Calculated properties

MgHgSnPbP4 (I-4, No. 82)
functional: r²SCAN
hole effective mass (harmonic mean over directions): 0.119 m₀
largest normal-mode wavenumber at the simulation cell's Brillouin-zone center: 365.7 cm⁻¹
energy of mixing ΔE_mix (reference states: MgHgSn2P4 and MgHgPb2P4, both in space group I-4): 0.235 meV atom⁻¹

BaSrFeTaO6 (F-43m, No. 216)
functional: GGA-PBEsol
remark: not the ground state; doubtful: the gap is so narrow that the bands may be inverted
hole effective mass (harmonic mean over directions): 0.690 m₀

RbAlSi (P-6m2, No. 187)
functional: GGA-PBEsol
hole effective mass (harmonic mean over directions): 0.255 m₀
G_Hill: 22.68 GPa
Young's modulus (Voigt–Reuss–Hill average): 55.50 GPa
elastic stiffness coefficient c11: 103.0 GPa
elastic stiffness coefficient c12: 32.77 GPa

CdSb2S4 (C2/m)
functional: r²SCAN+rVV10
hole effective mass (harmonic mean over directions): 0.752 m₀

SrMg2AsP (P3m1, No. 156), (1,1) superlattice
functional: r²SCAN
hole effective mass (harmonic mean over directions): 0.339 m₀
largest normal-mode wavenumber at the simulation cell's Brillouin-zone center: 302.8 cm⁻¹

Al7P4Sb2As (P1, No. 1)
functional: r²SCAN+SOC
hole effective mass (harmonic mean over directions): 0.378 m₀
energy of mixing ΔE_mix (reference states: Al7P4Sb3 and Al7P4As3, both in space group R3): 5.596 meV atom⁻¹

Cs3KSe2 (P-4m2)
functional: GGA-PBEsol
hole effective mass (harmonic mean over directions): 1.828 m₀
G_Hill: 5.37 GPa
Young's modulus (Voigt–Reuss–Hill average): 14.33 GPa
elastic stiffness coefficient c11: 21.50 GPa
elastic stiffness coefficient c12: 12.67 GPa

Rb2NaKH4 (Cmmm, No. 65)
functional: WC
remark: doubtful
hole effective mass (harmonic mean over directions): 1.994 m₀

Sc2AsPSe8 (C2, No. 5)
functional: HSE06+D3(BJ)
remark: doubtful
hole effective mass (harmonic mean over directions): 0.558 m₀

Hf2SnZrSe8 (P3m1, No. 156)
functional: MS1
hole effective mass (harmonic mean over directions): 0.602 m₀

KIrSe2 (R-3m)
functional: GGA-PBEsol
hole effective mass (harmonic mean over directions): 0.798 m₀
G_Hill: 34.34 GPa
Young's modulus (Voigt–Reuss–Hill average): 86.93 GPa
elastic stiffness coefficient c11: 151.3 GPa
elastic stiffness coefficient c12: 45.25 GPa

As3PO4F4 (P1, No. 1)
functional: r²SCAN+D3(BJ)
hole effective mass (harmonic mean over directions): 2.762 m₀
G_Hill: 6.73 GPa
Young's modulus (Voigt–Reuss–Hill average): 17.48 GPa
largest normal-mode wavenumber at the simulation cell's Brillouin-zone center: 884.0 cm⁻¹
energy of mixing ΔE_mix (reference states: AsOF and POF, both in space group Cc): -2.355 meV atom⁻¹
Poisson's ratio (Voigt–Reuss–Hill average): 0.298

SnHfF6 (Fm-3m, No. 225)
functional: TASK
hole effective mass (harmonic mean over directions): 0.768 m₀

Li2SiSe3 (Imm2, No. 44)
functional: r²SCAN
hole effective mass (harmonic mean over directions): 0.875 m₀

Li2ZnScInSe4S (Cm)
functional: r²SCAN
hole effective mass (harmonic mean over directions): 0.759 m₀
largest normal-mode wavenumber at the simulation cell's Brillouin-zone center: 384.8 cm⁻¹
energy of mixing ΔE_mix (reference states: Li2ZnIn2Se4S and Li2ZnSc2Se4S, both in space group Cm): -7.675 meV atom⁻¹

ScGa3InN5 (Imm2, No. 44)
functional: r²SCAN
hole effective mass (harmonic mean over directions): 0.525 m₀
largest normal-mode wavenumber at the simulation cell's Brillouin-zone center: 667.4 cm⁻¹